Within PET-MAD-S 1.6 (machine-learned potential), Ba2Ag3HgGa6 (P-6m2) is found to have a bulk modulus of 55 GPa.
Within rVV10, monoclinic STe₃W₂ (Cm, no. 8) is found to have a bulk modulus of 42 GPa.
Within rVV10, MgS2C2O6F6 (R-3) is found to have a bulk modulus of 16 GPa.
Within r²SCAN, monoclinic Ca₂InPt₂ (C2/c, no. 15) is found to have a bulk modulus of 77 GPa.
Within GGA-PBEsol, orthorhombic OSc₄ (Cmce, no. 64) is found to have a bulk modulus of 76 GPa.
CsLiBr2 (Immm) was studied in GGA-PBEsol, where its bulk modulus equals 16 GPa.
trigonal Br₆GeSbTl (P312, no. 149) was studied in PET-OMat-S (machine-learned potential), where its bulk modulus equals 13 GPa.
monoclinic Fe₅GaIr₃Ni₃ (C2, no. 5) was studied in PET-OMat-S (machine-learned potential), where its bulk modulus equals 123 GPa.
Ti4Ta4W3 (C2/m) was studied in GGA-PBEsol, where its bulk modulus equals 194 GPa.
Within GGA-PBEsol, tetragonal AgAl₃Co₂ (P4/mmm, no. 123) is found to have a bulk modulus of 151 GPa.
Within SevenNet-l3i5 (machine-learned potential), tetragonal CS₃Sc₄ (I4/mmm, no. 139) is found to have a bulk modulus of 103 GPa.
Zr6AuAg (I4/mmm) was studied in EAM (force field), where its bulk modulus equals 101 GPa.
orthorhombic Be₂Cu₄GeSe₈Si (Imm2, no. 44) was studied in PET-OMAD-S (machine-learned potential), where its bulk modulus equals 68 GPa.
monoclinic F₆SrZn₂ (C2/m, no. 12) was studied in PET-MAD-S 1.6 (machine-learned potential), where its bulk modulus equals 61 GPa.
Within GGA-PBEsol, tetragonal AgAuTa₃ (I4mm, no. 107) (remark: doubtful: it relaxed to a cell whose proportions differ from the given one's by over 8%) is found to have a bulk modulus of 199 GPa.
Sc2RhPd (Immm) was studied in GGA-PBEsol, where its bulk modulus equals 138 GPa.